| Formula | Symmetry | System | Functional | Remark | Result |
|---|---|---|---|---|---|
| Ta₃CN₂ | Amm2 | - | TM | - | calculated band gap E_g 0.00 eV |
| NaCaSCl | R3m | - | LDA | - | cell volume per atom 22.6 Å3/atom |
| Co₂BaO₆ | P3̄1m | - | PBEsol | - | cell volume per atom 13.0 Å3/atom |
| TiCo2Al2 | I4/mmm | at 2 GPa | PBEsol+SOC | - | DOS within ~0.2 eV of E_F 0.855 states/eV per atom; largest on-site spin moment 1.262 μB; largest absolute orbital contribution to an atom's magnetic moment 0.044 μB |
| ZnMg₂Si | Amm2 | - | PET-OMat-S (machine-learned potential) | - | bulk elastic modulus 56 GPa |
| MoTaNb₂ | Cmm2 | - | PBEsol | - | DOS within ~0.2 eV of E_F 1.013 states/eV per atom; avg. Fermi velocity v_F 4.977 10⁵ m/s; Hill shear modulus 58.03 GPa; E_VRH 159.1 GPa; free-carrier plasma energy averaged over all directions 7.578 eV; direction-averaged ρλ 5.757 10⁻¹⁶ Ω m² |
| GaInBP₃ | P6₃mc | -3% biaxial strain in the (0001) plane, other dimensions held | PBEsol | - | elastic strain energy 20.51 meV per atom; mean in-plane stress (negative in compression) -6.214 GPa |
| In₃Sc₂La | P4/mmm | - | r²SCAN | - | DOS within ~0.2 eV of E_F 0.592 states/eV per atom; Hill shear modulus 26.09 GPa; E_VRH 68.82 GPa; elastic stiffness coefficient c11 71.16 GPa; elastic stiffness coefficient c12 59.96 GPa; elastic stiffness coefficient c13 55.21 GPa |
| TePCl | P3m1 | - | rVV10 | - | cell volume per atom 25.4 Å3/atom |
| In₂Al₂YLa | P3̄m1 | - | PBEsol | - | electrical resistivity at 300 K 59.1 μΩ·cm |
| Mn₂La₂O₃S₂ | I4/mmm | - | PBEsol | not the ground state | elastic stiffness coefficient c13 46.48 GPa; elastic stiffness coefficient c33 104.6 GPa; elastic stiffness coefficient c44 14.32 GPa; largest on-site spin moment 3.212 μB; polycrystalline Poisson's ratio ν (Hill average) 0.336; longitudinal acoustic velocity (polycrystalline average) 4.478 km/s |
| GaAl₂CuLa | I4mm | +1.5% biaxial strain in the (001) plane | HSE06 | - | DOS within ~0.2 eV of E_F 0.241 states/eV per atom; elastic strain energy 4.360 meV per atom; mean in-plane stress (negative in compression) 2.210 GPa |
| Au₂Nb₃ | I4/mmm | - | r²SCAN | - | min. optical phonon freq. at Γ (imag. as negative) 91.92 1/cm |
| Ge₂Sn₃S₄Se₆ | P3m1 | - | HSE06+D3(BJ) | - | calculated band gap E_g 0.64 eV |
| Si₅C | P3m1 | - | LAK | - | DOS within ~0.2 eV of E_F 0.016 states/eV per atom |
| AlGaIn₂P₄ | Pmm2 | - | PBEsol | - | min. optical phonon freq. at Γ (imag. as negative) 57.62 1/cm; average lattice thermal conductivity at 300 K 27.10 W m⁻¹ K⁻¹; directionally averaged lattice thermal conductivity at 300 K without isotope scattering 27.39 W m⁻¹ K⁻¹ |
| MgSe₂ | R3̄m | +2.4% biaxial strain in the (0001) plane | r²SCAN | - | min. optical phonon freq. at Γ (imag. as negative) 86.68 1/cm |
| Sn₄Ir₄CuZn | C2/m | - | optPBE-vdW | - | enthalpy of formation -0.11 eV atom⁻¹ |
| HfSr₂S₄ | Pbam | - | PBEsol | - | calculated band gap E_g 1.30 eV |
| TiNaKRbOF₅ | Imm2 | - | r2SCAN+D3(BJ) | - | mean high-frequency relative permittivity 2.285; zero-frequency electronic refractive index (directional average) 1.512 |
| B11 AuTi | - | +3.38% shear strain between [110] and [001] | r²SCAN | - | mean nearest-neighbour distance 2.682 Å; shortest center-to-vertex distance in the Ti coordination polyhedron 2.682 Å; maximum first-shell bond length around titanium 3.326 Å |
| NiRbSbF₆ | P3 | - | CHGNet 0.3.0 (machine-learned potential) | - | bulk elastic modulus 17 GPa |
| Zn₃HgO₄ | P4̄m2 | - | revTPSS | - | enthalpy of formation -1.04 eV atom⁻¹ |
| ZrTiHf₂N₄ | P2/m | - | TM | - | enthalpy of formation -1.85 eV atom⁻¹ |